First-principles data

Ba2BiTaO6 (C2/m), -0.75% uniaxial strain along [001] / HSE06 / longest distance from Ta to its first shell of neighbours 1.995 Å / mean transverse strain 0.259 %